Simulation summary

## CsSmS2 in R-3m, (10-11) surface, ending in half a plane of Cs over S, from the bulk band edges
HSE results
remark: 4f levels left out
electron affinity: 1.68 eV

## Ga2BaAs2(100) slab in P2_1/c, no. 14, top layer Ba, then As, from the bulk band edges
HSE results
electron affinity: 1.18 eV

## SrCl2·2H2O in C2/c, (100) surface, ending in H over Cl, from the bulk band edges
r2SCAN+rVV10 results
electron affinity: 0.99 eV

## ternary skutterudite Rh2Ge3Se3(01-12) slab in R-3, no. 148, top layer Ge, then Ge2Se2, from the bulk band edges
r²SCAN results
electron affinity: 3.92 eV

## V2NdK3O8(100) slab in P2_1/m, no. 11, top layer a half-occupied layer of K, then O, from the bulk band edges
HSE results
remark: 4f levels left out
electron affinity: 0.59 eV

## tetragonal yttrium oxyfluoride(101) slab in P4/nmm, no. 129, top layer OF, then Y, from the bulk band edges
HSE results
electron affinity: 0.51 eV

## NiPS3 in C2/m, (001) surface, ending in 3 S over P, from the bulk band edges
HSE results
electron affinity: 3.84 eV

## CdCu2GeSe3S(110) slab in Cm, no. 8, top layer a half-occupied layer of Cd, then Se, from the bulk band edges
r²SCAN results
electron affinity: 4.52 eV